When La on Hf's site next to Lu on Hf's site in monoclinic HfO2 [P21/c] (charge -1, spin 1/2, about C1 symmetry, nucleus: La with 7 O at 2.24 to 2.45 Å, part of the defect, 2.3 Å from the atom with the most spin) is calculated with PBEsol on HSE06 geometries (remark: this charge is never the stable one), the integrated spin magnetization in the atom's Voronoi volume is 0.036 electrons.

When C on Si's site next to interstitial C in 4H-SiC [P63mc] (4H polytype, charge +1, spin 1/2, on the quasi-cubic site of Si, about Cs symmetry, nucleus: Si with 4 C at 1.87 to 1.89 Å, 2.75 Å from the atom with the most spin, mean of 2 alike) is calculated with PBEsol on HSE06 geometries, the integrated spin magnetization in the atom's Voronoi volume is 0.029 electrons.